{"formula": "triclinic CaMgP2SeTe5", "sg": "P1", "xc": "MACE-MPA-0+D3(BJ) (machine-learned potential)", "average volume per atom [Å3/atom]": 29.1}
{"formula": "trigonal BaO6SbTa", "sg": "P312", "xc": "MACE-MPA-0 (machine-learned potential)", "average volume per atom [Å3/atom]": 16.5}
{"formula": "orthorhombic V-Pd-Cu compound VPd6Cu5", "sg": "Cmmm", "xc": "r2SCAN", "average volume per atom [Å3/atom]": 13.3}
{"formula": "trigonal V-Ru compound V2Ru", "sg": "P-3m1", "xc": "PBEsol", "average volume per atom [Å3/atom]": 13.0}
{"formula": "WS3", "sg": "P4/nmm", "xc": "HSE06", "average volume per atom [Å3/atom]": 32.0}
{"formula": "tetragonal cadmium tin lead phosphide (Cd2SnPbP4)", "sg": "I-4", "xc": "HSE06", "average volume per atom [Å3/atom]": 26.2}
{"formula": "monoclinic AgSSeY", "sg": "P2_1", "xc": "r2SCAN", "average volume per atom [Å3/atom]": 23.2}
{"formula": "orthorhombic V-Al compound V5Al", "sg": "Cmmm", "xc": "PET-MAD-S 1.6 (machine-learned potential)", "average volume per atom [Å3/atom]": 13.7}
{"formula": "monoclinic yttrium zirconium oxide (Y2Zr2O7)", "sg": "C2/m", "xc": "r2SCAN", "average volume per atom [Å3/atom]": 16.3}
{"formula": "orthorhombic yttrium indium sulfide (Y3InS)", "sg": "Cmcm", "xc": "PET-OMat-S (machine-learned potential)", "average volume per atom [Å3/atom]": 26.5}
{"formula": "Ag2Zn2InGa", "sg": "Pm", "xc": "HSE06", "average volume per atom [Å3/atom]": 18.2}
{"formula": "rhombohedral Al3As4Cd4GaS4", "sg": "R3m", "xc": "PBEsol", "average volume per atom [Å3/atom]": 23.5}
{"formula": "MgV2Ir3", "sg": "P4/mmm", "xc": "SevenNet-0 (machine-learned potential)", "average volume per atom [Å3/atom]": 14.6}
{"formula": "trigonal Ca-Sc-Cu-Ga compound CaScCu2Ga2", "sg": "P-3m1", "xc": "r2SCAN", "average volume per atom [Å3/atom]": 18.5}
{"formula": "orthorhombic Al2GaInN5Sc", "sg": "C222_1", "xc": "HSE06", "average volume per atom [Å3/atom]": 12.3}
{"formula": "Zr3MoRu2Si3", "sg": "Amm2", "xc": "PBEsol", "average volume per atom [Å3/atom]": 15.8}